Calculated properties

Task: estimate the PET-OMAD-S+D3(BJ) (machine-learned potential) result for β-tritin tetranitride (P63/m) ((0001) plane strained biaxially by -3%, remaining dimensions unchanged).
Answer: total energy per atom referenced to zero strain 24.00 meV atom⁻¹ and average in-plane stress (tensile positive) -8.435 GPa